First-principles data

Crystal, Case, Theory, Remark, Initial-state gallium 1s core-electron binding energy minus its mean value in the film without defects [eV], Initial-state Ga 1s core-level binding energy shift relative to the same atom in the defect-free structure [eV]
InGaZnO₄ in a low-density amorphous state at 5.24 g/cm³, "Ga atom (bonded to 4 O; 3.94 Å from the defect) at interstitial H (charge -1; as H on metal; nearest metals In at 1.8 Å, In at 2.9 Å, Zn at 3.3 Å, In at 3.4 Å and Zn at 3.5 Å)", DFT (r2SCAN), "not checked against measurements; a learned potential made the glass; usually not the lowest form at this charge; without the cell's charged background, about 0.2 eV higher per unit of positive charge; with the core hole its sign may differ", -0.08, -0.06